At the a mean-field microkinetic model on r²SCAN+rVV10//rev-vdW-DF2 (worse than guessing on published processes) level, the WSi2 film grown by thermal ALD from sequential WCl6 and SiH3N(CH3)2 exposures, in that order, on Si-terminated tetragonal-phase WSi2(112) (doses: 10 Pa for 2 s then 100 Pa for 10 s, with 5 s purges) (remark: this model missed its lab check; some by-products' volatility is assumed; saturation is unsure, as dense layers rebuild the surface; self-limited growth; the amount may depend on the film's assumed reach) shows a net number of Si atoms deposited per unit area per cycle at 400 °C of 0.58 atoms/nm² and a net number of W atoms deposited per unit area per cycle at 400 °C of 0.29 atoms/nm².

According to a mean-field microkinetic model on rev-vdW-DF2 (worse than guessing on published processes), thermal ALD of TaSi2 on Si-terminated TaSi2(10-12) using TaI5 and then Si2H6 (doses: 10 Pa for 2 s then 100 Pa for 10 s, with 5 s purges) (remark: this model missed its lab check; growth from the precursor alone may be false; whether it grows is reversed if a metal atom can join or leave the film with one halogen; saturation is unsure, as dense layers rebuild the surface; no growth of TaSi2; that may be false, as this functional puts deposition too far uphill) has a net number of Si atoms deposited per unit area per cycle at 100 °C of 0.00 atoms/nm² and a net number of Ta atoms deposited per unit area per cycle at 100 °C of 0.00 atoms/nm².

At the a mean-field microkinetic model on RPBE//rev-vdW-DF2 (worse than guessing on published processes) level, plasma-free, thermal ALD of TiSi2 on the Si-terminated (111) face of its C54 polymorph, dosing Ti(C6H6)2 before SiH2I2 (doses: 10 Pa for 2 s then 100 Pa for 10 s, with 5 s purges) (remark: this model missed its lab check; the model has no sink for the precursor's carbon, so any that stays limits growth; saturation is unsure, as dense layers rebuild the surface; no growth of TiSi2; that may be false, as this functional puts deposition too far uphill) shows a net number of Si atoms deposited per unit area per cycle at 100 °C of 0.00 atoms/nm², a net number of Ti atoms deposited per unit area per cycle at 100 °C of 0.00 atoms/nm², a net number of Si atoms deposited per unit area per cycle at 200 °C of 0.00 atoms/nm² and a net number of Ti atoms deposited per unit area per cycle at 200 °C of 0.00 atoms/nm².